Within r2SCAN+rVV10 and r2SCAN, AgMg2InSe4 [I-42m] is found to have a hole polaron mass of 1.3 m_e.
Mg2Sc3VS8 [R-3m] was studied in r2SCAN + SOC, where its magnetic anisotropy constant equals 0.0025 MJ/m³.
Gold-197 Mössbauer spectra of Na5AuSb2 [R-3m] was studied in r2SCAN+rVV10, where its quadrupole splitting (Au) equals -5.55 mm/s, its field gradient Vzz (Au) equals -52.4 ×10²¹ V/m² and its field gradient's asymmetry (Au) equals 0.00.
Within r2SCAN + SOC, Cr3RuRh4 [I4/mmm] is found to have a magnetic anisotropy constant of -1.72 MJ/m³ and a magnetic anisotropy energy of -0.29 meV per magnetic atom.
the R-3m GeSb2Te4(0001)/P-3m1 MgO2H2(0001) interface was studied in r2SCAN+rVV10 with HSE06 band edges (remark: this method missed its lab check), where its conduction offset (film less substrate) equals -5.12 eV.
Within DFT-r2SCAN, a disordered solid solution of Gd0.375Bi0.625VO4 [I4_1/amd] is found to have a net spin moment of 0.00 μB/atom.
Within r2SCAN + SOC, Nb4VSn2 [R-3m] is found to have a magnetic anisotropy constant of -0.41 MJ/m³ and a magnetic anisotropy energy of -0.33 meV per magnetic atom.
Within DFT-r2SCAN, Ba6AgN [R-3] is found to have a field gradient Vzz (N) of 0.00 ×10²¹ V/m².
Ga3AlN4 [Cm] was studied in DFT-r2SCAN, where its rms displacement along one axis at 298 K (Ga) equals 0.057 Å, its rms displacement along one axis at 298 K (Al) equals 0.057 Å and its rms displacement along one axis at 298 K (N) equals 0.060 Å.
Tungsten at the uranium position (W_U) in ReO3-type UO3 (host decomposition products as atomic reservoirs) was studied in r2SCAN with HSE06 band edges (remark: further charges may be stable; The perfect crystal gains by a distortion that a defect or a carrier set off in another calculation, so it is probably unstable at 0 K, and these numbers are for the undistorted form), where its formation energy with Fermi level in mid gap equals 0.74 eV.
Within DFT-r2SCAN, ScIr4Zn8 [I4/mmm] is found to have a field gradient Vzz (Ir) of -27.4 ×10²¹ V/m² and a field gradient's asymmetry (Ir) of 0.06.
Within r2SCAN + SOC, VFe6Sn [P4/mmm] is found to have a magnetic anisotropy constant of 0.74 MJ/m³, a magnetic anisotropy energy of 0.068 meV per magnetic atom, a magnetic anisotropy field of 1.3 T, a magnetic hardness parameter of 0.65 and a bound on the energy product of 433 kJ/m³.
Within r2SCAN+rVV10, Ba2AgP3 [Fmmm] is found to have a nearest neighbours (P–P) of 2.12 Å, a nearest neighbours (Ag–P) of 2.40 Å and a nearest neighbours (Ba–P) of 3.28 Å.
Within DFT-r2SCAN, W2Mn2Fe2GaAl [P-4m2] is found to have a Neel temperature of 1200 K, a mean field temperature of 1520 K, a Curie Weiss temperature of -792 K, a magnon bandwidth of 735 meV, a fastest magnon speed of 130 km/s and a slowest magnon speed of 110 km/s.
Within DFT-HSE06, Ni on Cd's site in rock-salt CdS [Fm-3m] is found to have a transition level above valence band (+1/0) of 0.27 eV and a transition level below conduction band (+1/0) of 0.97 eV.
Iridium-193 Mössbauer spectra of SrNiIrP2 [I-4m2] was studied in DFT-r2SCAN, where its quadrupole splitting (Ir) equals 0.32 mm/s, its field gradient Vzz (Ir) equals 2.09 ×10²¹ V/m² and its field gradient's asymmetry (Ir) equals 0.00.
Within r2SCAN + SOC, Al2GeTe4 [I-4] (remark: The undoped crystal's own electrons and holes change the coefficient by 10 μV/K or more up to 10¹⁸ per cm³ at 600 K and up to 10¹⁹ at 900 K, and the second set's often at heavier doping and lower temperature too. Those values hang on the gap, and on giving electrons and holes the same relaxation time. r2SCAN usually makes a gap too narrow. HSE06 gives these bands a gap of 0.88 eV) is found to have a undoped Seebeck coefficient (300 K) of 152 μV/K.
Within DFT-r2SCAN, Cr2TaO6 [P-31m] is found to have a Curie temperature of 180 K, a mean field temperature of 223 K, a Curie Weiss temperature of 223 K, a magnon bandwidth of 71 meV, a spin wave stiffness of 128 meV Å² and an exchange stiffness of 2.8 pJ/m.
Within r2SCAN + SOC, V2Fe2Co2GeSi [P-4m2] is found to have a magnetic anisotropy constant of -0.0026 MJ/m³ and a magnetic anisotropy energy of -0.0004 meV per magnetic atom.
the Cr(100)/1L Bi2Se3 contact was studied in r2SCAN+rVV10 with HSE06 band edges (remark: the sheet didn't stay whole; this method failed a lab check: a barrier's change between two contacts, against spectra), where its electron barrier equals -0.40 eV.
Within DFT-r2SCAN, Ba6CuAg [P-31c] is found to have a plasma frequency of 1.11 eV, a rms Fermi velocity of 1.93 ×10⁵ m/s, a resistivity times mean free path of 83.9 ×10⁻¹⁶ Ω m², a lowest plasma frequency of 1.01 eV, a highest plasma frequency of 1.16 eV and a resistivity times mean free path along best axis of 80.4 ×10⁻¹⁶ Ω m².
Sr3PtAg [Cmmm] was studied in DFT-r2SCAN, where its field gradient Vzz (Pt) equals 8.22 ×10²¹ V/m² and its field gradient's asymmetry (Pt) equals 0.68.
Cd(0001)/Mg-terminated KMgF3(001) was studied in r2SCAN+rVV10, where its spacing equals 2.95 Å.
Ti5CoPd4 [Pmm2] was studied in r2SCAN + SOC, where its orbital moments (spins along a, Co) equals 0.050 μB.